DFT results

WNF [Cm] | DFT (r2SCAN) | volume 11.9 Å³ per atom
Ca3Fe4Sn13 [Pm-3n] | DFT (LDA) | volume 21.0 Å³ per atom
Y3GeTaCl5 [P21/m] | r2SCAN+rVV10 | volume 25.1 Å³ per atom
CoAu2Mo2Te5 [P-1] | r2SCAN+rVV10 | volume 24.4 Å³ per atom
Sr5Ru3 [Pmmm] | DFT (r2SCAN) | volume 34.4 Å³ per atom
Ge3As2Se3 [P2] | r2SCAN+rVV10 | volume 25.8 Å³ per atom
FePd7 [I4/mmm] | DFT (r2SCAN) | volume 14.7 Å³ per atom
CuGe2Sb2 [P3m1] | r2SCAN+rVV10 | volume 23.0 Å³ per atom
ordered Mg0.5Cd0.5Se [Pna21] | r2SCAN+rVV10 | volume 27.2 Å³ per atom
Cs2FeH8 [I-42m] | DFT (r2SCAN) | volume 17.2 Å³ per atom
Al3C2N [R-3m] | DFT (r2SCAN) | volume 10.5 Å³ per atom
FrFe2Cl7 [P-1] | r2SCAN+U | volume 29.8 Å³ per atom